TaPdAu in Pnma (element: Au) was studied in r2SCAN, harmonic, where its r2SCAN rms vibrational amplitude of Au per Cartesian direction at 298 K equals 0.064 angstrom.